Simulation summary

## TiMnRuAl [F4̄3m], (110) surface plane, film thickness 6.3 Å
PBEsol results
surface energy: 2.4 J m⁻²

## V₆MnIn [Pm3̄], neutral antisite vanadium on the Mn sublattice, 32-site supercell
HSE06 results
DOS within ~0.4 eV of E_F: 0.746 states/eV per atom

## Sb2AsS2, neutral S-on-Sb antisite (3-fold site) in a sheet, 30-atom cell
GAM results
work function: 4.6 eV

## V₃SiC [Cmcm], (110) surface plane, film thickness 8.6 Å
r²SCAN+rVV10 results
work function: 3.8 eV

## scheelite-type LiBiF₄, (001) surface plane, film thickness 8.4 Å
r2SCAN results
IP: 8.1 eV

## Sc₂Co₂Si [P1̄]
vdW-DF3-opt1 results
DOS within ~0.4 eV of E_F: 0.844 states/eV per atom

## Ba₃Ti₂MnO₉ [P3̄m1]
PBEsol results
electron band mass: 0.61 m₀

## MnRh₅Cu₂ [I4/mmm], neutral Mn vacancy defect (VMn), 32-site supercell
r2SCAN results
DOS within ~0.4 eV of E_F: 1.150 states/eV per atom
DOS spin polarization near E_F: 25.93 %
total spin moment m_s of the cell: 6.559 Bohr magnetons
largest atomic spin magnetic moment: 3.729 Bohr magnetons

## rock-salt GaN [Fm-3m], (110) surface, 7.5 Å film
HSE06 results
calculated min. direct gap: 0.465 eV
observed: bulk GaN (2H, P63mc): band gap = 3.4 eV

## Ta₃Mo₂Fe [P4/mmm], (110) surface plane, film thickness 8.9 Å
PBEsol results
⟨d_NN⟩: 2.614 angstrom
slab thickness between the outermost nuclei: 6.692 angstrom
smallest interatomic separation: 2.447 angstrom

## Ga₄AlN₄P [Imm2], neutral P vacancy defect (VP), 50-site supercell
PBEsol results
DOS within ~0.4 eV of E_F: 0.115 states/eV per atom

## LaCu₂Ga₃ [P6/mmm], neutral Cu interstitial (Cuᵢ), 36-site supercell
HSE06 results
DOS within ~0.4 eV of E_F: 0.261 states/eV per atom

## KHSe₃ [P1̄]
HSE06 results
calculated min. direct gap: 1.733 eV

## Hf₅Se₄ [I4/m], S on the Se site (SSe), 1 out of 12
HSE06 results
DOS within ~0.4 eV of E_F: 0.361 states/eV per atom

## chalcopyrite AgInSe₂ [I4̄2d], Pt on the In site (PtIn), 1 out of 8
r2SCAN results
substitution energy: 2.8 eV

## Sc₄TiO₄Se₄ [C2/m], (100) surface plane, film thickness 19.7 Å
HSE06 results
IP: 4.1 eV

## MgNiO₃ [Pnma], (001) surface plane, film thickness 7.3 Å
HSE06 results
calculated min. direct gap: 1.279 eV

## Y₂GeCl₂ [R3̄m], free-standing 2D crystal, 1 layer thick
HSE12s results
electron affinity (EA): 4.0 eV

## BaCo2F6 [P-31m]
SOGGA results
largest atomic spin magnetic moment: 2.675 Bohr magnetons

## FeNiZn2 [P4mm], neutral Ni-on-Zn antisite (next to 4 Fe and 8 Zn), 32-atom cell, from the pure elements
MACE-MPA-0 (machine-learned potential) results
E_f: -0.3 eV

## In3GaAlSb5 [Imm2], neutral Ga-on-Sb antisite (site 3 of 5), 30-atom cell
HSE06 results
calculated max. energy gap near E_F: 0.318 eV
calculated energy separation between the highest filled and lowest empty states: 0.000 eV

## Pt₂AgGa [P4/mmm], Al on the Ga site (AlGa), 1 out of 8
r²SCAN+SOC results
substitution energy: -1.1 eV

## Ca2Rh4InGa3 [C222], Ba substituting for Ca, 1 in 6
PET-OMAD-S (machine-learned potential) results
substitution energy: 0.6 eV

## rhombohedral Bi₂Te₃
rev-vdW-DF2 results
calculated min. direct gap: 0.265 eV
observed: smallest direct gap = 0.18 eV